Computed values

Calculations on the gas-phase dissociation MoOCl(NMe2) → MoCl(NMe2) + O with r2SCAN-D4//ωB97X-D3(BJ) (remark: not checked against measurements; a ground state's spin is unsure) yield a BDE at 0 K of 6.64 eV.
Calculations on gaseous GaMe2Cl (name: chlorodimethylgallium) with ωB97M-V//ωB97X-D3(BJ) yield a proportion of C 2p character in the vertically ionised molecular orbital of 56 %, a proportion of Cl 3p character in the vertically ionised molecular orbital of 31 % and a root-mean-square radius of the orbital emptied on vertical ionisation of 2.1 angstrom.
Calculations on a gain peak (mostly the antisymmetric stretch of H bonded to Ge and Si) in the infrared difference spectrum (after less before, reacting groups only, field normal to the surface, 20 cm-1 line width) of the step Ge2H6(g) → Ge2H5* + H* (at neighbouring atoms of two dimers in one row (bare Si and bare Si)) on clean Si(001)-2×1 (2.4 nm² cell) with r2SCAN+rVV10 (remark: the product may have lower forms) yield a vibrational frequency in the harmonic approximation of 1583 cm⁻¹.
With binary-encounter-Bethe (BEB) theory on Hartree-Fock orbitals with an ωB97M-V threshold, we obtain for gaseous NHMe (name: methylaminyl radical) (remark: its ionization threshold is unsure) a maximum total ionisation cross section by electron impact of 4.96 Å².
Calculations on the interstitial-substitutional C-P pair (P on the Cu site) in cubic Cu (copper) (space group No. 225) (separated by 4.04 Å, 1 host atom adjacent to both, 6 Cu around C, 108-site supercell) with r2SCAN (remark: not checked against measurements; may not be converged with the k-mesh) yield a binding energy (positive for attraction) of -0.006 eV.
Calculations on an O atom (bonded to 3 In; 3.78 Å from the defect) at interstitial H (charge -1; as H on metal; nearest metals Ga at 1.6 Å, In at 2.7 Å, Ga at 2.7 Å, Ga at 2.9 Å and Zn at 2.9 Å) in InGaZnO4 (amorphous, low density, 5.24 g/cm³) with r2SCAN (remark: such values missed their lab check; a learned potential made the glass; usually not the lowest form at this charge) yield a ¹⁷O quadrupolar coupling constant C_Q of 5.36 MHz and an electric field gradient asymmetry parameter of 0.55.
With r2SCAN + spin-orbit coupling, we obtain for orthorhombic NbPdSi (space group No. 62) (r²SCAN geometry, b < a < c setting) a specific Sharvin conductance, (111) plane of 0.377 ×10¹⁵ S/m².
With ωB97M-V/SMD//B3LYP-D4, we obtain for the cleavage of the Si–O bond in SiH3-OH by aqueous HF2⁻ (with 3 extra explicit water molecules and 1 M etchant, via an associative route) (remark: this method missed its lab check) a ΔE_elec of the reactant complex vs. separated reactants of -32.5 kJ/mol, an electronic energy of the first saddle point (Si–F bond making with 2 H transfers) relative to the separated-reactant asymptote of -1.1 kJ/mol, a relative electronic energy of the first intermediate (adduct, separated reactants = 0) of -23.8 kJ/mol, an electronic energy of the second transition state (2 hydrogen transfers) with respect to the isolated reactants of -11.2 kJ/mol, an electronic energy of the second intermediate (adduct) relative to the isolated reactants of -45.5 kJ/mol and a ΔE_elec of the product complex vs. separated reactants of -67.3 kJ/mol.